[rev-vdW-DF2] the reaction MoO2Cl2(g) + 5 SiH3N(CH3)2(g) → MoSi2(s) + 5 CH3NCH2(g) + SiCl2(g) + 2 SiO(g) + 10 H2(g) (remark: this method missed its lab check, putting depositions too far uphill): electronic reaction energy = 8.54 eV, reaction free energy with each gas at 1 bar (200 °C) = 0.04 eV, reaction free energy with each gas at 1 bar (300 °C) = -1.46 eV, reaction free energy with each gas at 1 bar (400 °C) = -2.98 eV
[optB88-vdW//rev-vdW-DF2] reaction 11 Al3Ti(s) + Ti(CH3)2Cp2(g) → 12 TiC(s) + 33 Al(s) + 8 H2(g) (remark: this method missed its lab check, putting depositions too far uphill): electronic reaction energy = -4.44 eV, reaction free energy with each gas at 1 bar (200 °C) = -10.72 eV, reaction free energy with each gas at 1 bar (300 °C) = -11.63 eV, reaction free energy with each gas at 1 bar (400 °C) = -12.54 eV
[RPBE//rev-vdW-DF2] reaction Rh(acac)(CO)2(g) + 3/2 Al(CH3)3(g) → Rh(s) + 3/2 Al(acac)(CH3)2(g) + 1/8 Hacac(g) + 3/8 CO2(g), Hacac: acetylacetone (enol), acac: acetylacetonate (remark: this method missed its lab check, putting depositions too far uphill): electronic reaction energy = -3.35 eV, reaction free energy with each gas at 1 bar (200 °C) = -2.43 eV, reaction free energy with each gas at 1 bar (300 °C) = -2.27 eV, reaction free energy with each gas at 1 bar (400 °C) = -2.11 eV
[r2SCAN+rVV10//rev-vdW-DF2] the reaction MoCl5(g) + 5/2 Al(CH3)3(g) → Mo(s) + 5/2 Al(CH3)2Cl(g) + 5/2 CH3Cl(g) (remark: this method missed its lab check, putting depositions too far uphill): electronic reaction energy = -1.76 eV, reaction free energy with each gas at 1 bar (200 °C) = -2.52 eV, reaction free energy with each gas at 1 bar (300 °C) = -2.68 eV, reaction free energy with each gas at 1 bar (400 °C) = -2.84 eV
[optB88-vdW//rev-vdW-DF2] reaction Al(CH3CH(CH2)CH3)3(g) + Co(EtCp)2(g) → CoAl(s) + 2 cyclo[C(CHCH3)CHCHCHCH](g) + CH3CH(CH3)CH3(g) + 2 CH3C(CH2)CH3(g) + 3/2 H2(g) (remark: this method missed its lab check, putting depositions too far uphill): electronic reaction energy = 1.58 eV, reaction free energy with each gas at 1 bar (200 °C) = -2.10 eV, reaction free energy with each gas at 1 bar (300 °C) = -2.77 eV, reaction free energy with each gas at 1 bar (400 °C) = -3.43 eV
[r2SCAN+rVV10//rev-vdW-DF2] reaction Ru(MeCp)2(g) + 17 CH3CH2OH(g) → Ru(s) + 17 CH3CHO(g) + 12 CH4(g) (remark: this method missed its lab check, putting depositions too far uphill): electronic reaction energy = 3.05 eV, reaction free energy with each gas at 1 bar (200 °C) = -7.15 eV, reaction free energy with each gas at 1 bar (300 °C) = -8.86 eV, reaction free energy with each gas at 1 bar (400 °C) = -10.56 eV
[rev-vdW-DF2] reaction of Co(CO)₄(g) with SiH₂Cl₂(g) to give CoSi(s), 4 CO(g) and 2 HCl(g) (remark: this method missed its lab check, putting depositions too far uphill): electronic reaction energy = 2.56 eV, reaction free energy with each gas at 1 bar (200 °C) = -0.07 eV, reaction free energy with each gas at 1 bar (300 °C) = -0.58 eV, reaction free energy with each gas at 1 bar (400 °C) = -1.07 eV
[r2SCAN+rVV10//rev-vdW-DF2] reaction Ir(acac)(CO)2(g) + 3 HCOOH(g) → Ir(s) + 10 CO(g) + 13/2 H2(g), acac: acetylacetonate (remark: this method missed its lab check, putting depositions too far uphill): electronic reaction energy = 12.94 eV, reaction free energy with each gas at 1 bar (200 °C) = 2.74 eV, reaction free energy with each gas at 1 bar (300 °C) = 1.00 eV, reaction free energy with each gas at 1 bar (400 °C) = -0.74 eV
[optB88-vdW//rev-vdW-DF2] reaction 2 NiAl(s) + Al(CH3)3(g) → Ni2Al3(s) + 3/4 C(s) + 9/4 CH4(g) (remark: this method missed its lab check, putting depositions too far uphill): electronic reaction energy = -1.71 eV, reaction free energy with each gas at 1 bar (200 °C) = -1.98 eV, reaction free energy with each gas at 1 bar (300 °C) = -2.04 eV, reaction free energy with each gas at 1 bar (400 °C) = -2.10 eV
[RPBE//rev-vdW-DF2] the reaction TaCp(CO)4(g) + Si2Cl6(g) + 11/2 H2(g) → TaSi2(s) + 5/2 C2H4(g) + 4 CO(g) + 6 HCl(g) (remark: this method missed its lab check, putting depositions too far uphill): electronic reaction energy = 5.59 eV, reaction free energy with each gas at 1 bar (200 °C) = 1.78 eV, reaction free energy with each gas at 1 bar (300 °C) = 0.96 eV, reaction free energy with each gas at 1 bar (400 °C) = 0.17 eV
[RPBE//rev-vdW-DF2] reaction Ti(N(CH3)2)4(g) + 2 SiH2Cl2(g) → TiSi2(s) + 4 CH3NCH2(g) + 2 H2(g) + 4 HCl(g) (remark: this method missed its lab check, putting depositions too far uphill): electronic reaction energy = 6.83 eV, reaction free energy with each gas at 1 bar (200 °C) = 1.62 eV, reaction free energy with each gas at 1 bar (300 °C) = 0.68 eV, reaction free energy with each gas at 1 bar (400 °C) = -0.25 eV
[RPBE//rev-vdW-DF2] reaction 1/2 [ScBr3]2(g) + 3 [AlI3]2(g) + 6 H2(g) → Al3Sc(s) + 3 AlBrI2(g) + 12 HI(g) (remark: this method missed its lab check, putting depositions too far uphill): electronic reaction energy = 13.14 eV, reaction free energy with each gas at 1 bar (200 °C) = 8.57 eV, reaction free energy with each gas at 1 bar (300 °C) = 7.73 eV, reaction free energy with each gas at 1 bar (400 °C) = 6.91 eV
[rev-vdW-DF2] the reaction 3 Mo(C6H6)2(g) + SiH3CH3(g) → Mo3Si(s) + 37/6 C6H6(g) + 5/2 H2(g) (remark: this method missed its lab check, putting depositions too far uphill): electronic reaction energy = -5.12 eV, reaction free energy with each gas at 1 bar (200 °C) = -8.39 eV, reaction free energy with each gas at 1 bar (300 °C) = -9.03 eV, reaction free energy with each gas at 1 bar (400 °C) = -9.67 eV
[RPBE//rev-vdW-DF2] the reaction 1/2 [NiCl2]2(g) + 1/3 SiH3CH3(g) → Ni(s) + 1/3 SiCl3CH3(g) + HCl(g) (remark: this method missed its lab check, putting depositions too far uphill): electronic reaction energy = -1.39 eV, reaction free energy with each gas at 1 bar (200 °C) = -1.50 eV, reaction free energy with each gas at 1 bar (300 °C) = -1.52 eV, reaction free energy with each gas at 1 bar (400 °C) = -1.54 eV
[r2SCAN+rVV10//rev-vdW-DF2] reaction 21/13 Al3Ta(s) + Al(C2H5)3(g) → 19/13 Al4C3(s) + 21/13 TaC(s) + 15/2 H2(g) (remark: this method missed its lab check, putting depositions too far uphill): electronic reaction energy = -0.19 eV, reaction free energy with each gas at 1 bar (200 °C) = -4.88 eV, reaction free energy with each gas at 1 bar (300 °C) = -5.53 eV, reaction free energy with each gas at 1 bar (400 °C) = -6.19 eV
[optB88-vdW//rev-vdW-DF2] the reaction Co(acac)3(g) + 2 SiH2I2(g) → CoSi2(s) + 2 CH3CCH(g) + 3 CH2CO(g) + 3 CO(g) + 7/2 H2(g) + 4 HI(g), acac: acetylacetonate (remark: this method missed its lab check, putting depositions too far uphill): electronic reaction energy = 14.72 eV, reaction free energy with each gas at 1 bar (200 °C) = 4.10 eV, reaction free energy with each gas at 1 bar (300 °C) = 2.23 eV, reaction free energy with each gas at 1 bar (400 °C) = 0.36 eV
[r2SCAN+rVV10//rev-vdW-DF2] reaction TiCl4(g) + 7/2 [AlH(CH3)2]2(g) → TiAl2(s) + 4 Al(CH3)2Cl(g) + AlH2(CH3)(g) + 5 CH4(g) (remark: this method missed its lab check, putting depositions too far uphill): electronic reaction energy = -1.35 eV, reaction free energy with each gas at 1 bar (200 °C) = -4.69 eV, reaction free energy with each gas at 1 bar (300 °C) = -5.40 eV, reaction free energy with each gas at 1 bar (400 °C) = -6.10 eV
[optB88-vdW//rev-vdW-DF2] the reaction 3 IrCp(CO)2(g) + 5 SiH4(g) → Ir3Si5(s) + 3 CpH(g) + 6 CO(g) + 17/2 H2(g) (remark: this method missed its lab check, putting depositions too far uphill): electronic reaction energy = -1.83 eV, reaction free energy with each gas at 1 bar (200 °C) = -7.70 eV, reaction free energy with each gas at 1 bar (300 °C) = -8.83 eV, reaction free energy with each gas at 1 bar (400 °C) = -9.97 eV
[optB88-vdW//rev-vdW-DF2] the reaction 2 Co(iPr-dad)2(g) + SiCl4(g) → Co2Si(s) + 4 CH3CN(g) + 2 C2H4(g) + 10 C2H2(g) + 4 H2(g) + 4 HCl(g) + 4 NH3(g), iPr-dad: 1,4-diisopropyl-1,4-diazabutadiene (remark: this method missed its lab check, putting depositions too far uphill): electronic reaction energy = 32.82 eV, reaction free energy with each gas at 1 bar (200 °C) = 11.17 eV, reaction free energy with each gas at 1 bar (300 °C) = 7.27 eV, reaction free energy with each gas at 1 bar (400 °C) = 3.36 eV
[r2SCAN+rVV10//rev-vdW-DF2] reaction Ir(CH2CHCH2)3(g) + Al(CH3)3(g) → IrAl(s) + 6 C2H4(g) (remark: this method missed its lab check, putting depositions too far uphill): electronic reaction energy = -0.35 eV, reaction free energy with each gas at 1 bar (200 °C) = -3.25 eV, reaction free energy with each gas at 1 bar (300 °C) = -3.82 eV, reaction free energy with each gas at 1 bar (400 °C) = -4.37 eV
[optB88-vdW//rev-vdW-DF2] reaction NbBr5(g) + 2 SiCl4(g) + 13/2 H2(g) → NbSi2(s) + 5 HBr(g) + 8 HCl(g) (remark: this method missed its lab check, putting depositions too far uphill): electronic reaction energy = 8.90 eV, reaction free energy with each gas at 1 bar (200 °C) = 6.17 eV, reaction free energy with each gas at 1 bar (300 °C) = 5.61 eV, reaction free energy with each gas at 1 bar (400 °C) = 5.07 eV
[rev-vdW-DF2] reaction Ti(C6H6)2(g) + 3 Al(CH3)3(g) + 9/2 H2(g) → Al3Ti(s) + 2 C6H6(g) + 9 CH4(g) (remark: this method missed its lab check, putting depositions too far uphill): electronic reaction energy = -7.52 eV, reaction free energy with each gas at 1 bar (200 °C) = -7.35 eV, reaction free energy with each gas at 1 bar (300 °C) = -7.47 eV, reaction free energy with each gas at 1 bar (400 °C) = -7.57 eV
[r2SCAN+rVV10//rev-vdW-DF2] reaction 2 RuAl(s) + Al(CH3)3(g) → Ru2Al3(s) + 3/4 C(s) + 9/4 CH4(g) (remark: this method missed its lab check, putting depositions too far uphill): electronic reaction energy = -2.29 eV, reaction free energy with each gas at 1 bar (200 °C) = -2.58 eV, reaction free energy with each gas at 1 bar (300 °C) = -2.64 eV, reaction free energy with each gas at 1 bar (400 °C) = -2.70 eV
[rev-vdW-DF2] reaction Pt(acac)2(g) + 3 SiH2Cl2(g) → PtSi(s) + 2 CH3C(O)CHCCH2(g) + 2 SiCl2(g) + H2(g) + 2 HCl(g) + 2 H2O(g), acac: acetylacetonate (remark: this method missed its lab check, putting depositions too far uphill): electronic reaction energy = 5.16 eV, reaction free energy with each gas at 1 bar (200 °C) = 0.99 eV, reaction free energy with each gas at 1 bar (300 °C) = 0.19 eV, reaction free energy with each gas at 1 bar (400 °C) = -0.62 eV
[r2SCAN+rVV10//rev-vdW-DF2] reaction 23/2 NiAl(s) + Ni(Me-amd)2(g) → 5/2 Ni5Al3(s) + 4 AlN(s) + 7/2 C(s) + 9/2 CH4(g), Me-amd: N,N'-dimethylacetamidinate (remark: this method missed its lab check, putting depositions too far uphill): electronic reaction energy = -12.71 eV, reaction free energy with each gas at 1 bar (200 °C) = -14.31 eV, reaction free energy with each gas at 1 bar (300 °C) = -14.57 eV, reaction free energy with each gas at 1 bar (400 °C) = -14.81 eV